Computed values

formula & space group & system & functional & remark & formation energy per atom [eV atom⁻¹] \\
\hline
ZnBe₄Te₅ & I4̄m2, No. 119 & - & PBEsol & - & -0.3 \\
NaLaHf2O6 & R3 & - & HSE06 & doubtful: it includes the strain energy of another functional's geometry & -3.4 \\
Co₃Mn₅B₈ & Cm, No. 8 & - & r²SCAN & - & -0.4 \\
In₃ScS₆ & R32, No. 155 & R32 ordering, 50% unlike pairs & revTPSS & doubtful: it includes the strain energy of another functional's geometry & -0.9 \\
NiTiSi₂ & Cmcm, No. 63 & - & RPA@r²SCAN & - & -0.4 \\
TaNbW2Se6Te2 & P3m1 & - & PET-OMAD-S (machine-learned potential) & doubtful: it includes the strain energy of another functional's geometry & -0.4 \\
MoMgN₂ & P6₃/mmc, No. 194 & - & MS2 & - & -1.0 \\
TiSn2O6 & P-31m & - & PBEsol & - & -2.1 \\
NiCo₂Mo & I4̄m2, No. 119 & - & PBEsol & - & 0.0 \\
Ge9Si & I-4 & - & PBEsol & - & 0.0 \\
CoAu7Si2 & I4/mmm & - & r²SCAN & doubtful: the run may have ended in a false, metastable or unconverged electronic or spin state & 0.1 \\
TiNb₅C₃N₃ & P3m1, No. 156 & - & PBEsol & - & -0.8 \\
Au₂Ta₂C & R3̄m, No. 166 & - & RPA@r²SCAN & - & -0.4 \\
W₅VTa₄ & P4/mmm, No. 123 & - & PBEsol & - & -0.1 \\
CoRh₄Zr₅ & P4/mmm, No. 123 & - & PBEsol & - & -0.7 \\
HfBaSe₃ & Amm2, No. 38 & - & SCAN & - & -1.8 \\
EuCuAs & P-62m & - & PBEsol & - & -0.8 \\
TaSiC2 & Pmm2 & - & MS2 & - & 0.5 \\
Zn₇S₂Se₂Te₃ & R3m, No. 160 & - & PET-OMat-S+D3(BJ) (machine-learned potential) & - & -0.6 \\
CoKF₃ & P4/mmm, No. 123 & - & r²SCAN & - & -2.6 \\
MoSSe & P3m1 & - & HSE06+D3(BJ) & doubtful: it includes the strain energy of another functional's geometry & -0.9 \\
IrCo2AgAl4 & R-3m & - & r²SCAN & - & -0.4 \\
Fe₅Ge & P3̄m1, No. 164 & FM & mBEEF & doubtful & -0.1 \\
Pt₂Si₃ & P3̄m1, No. 164 & - & PBEsol & - & -0.4 \\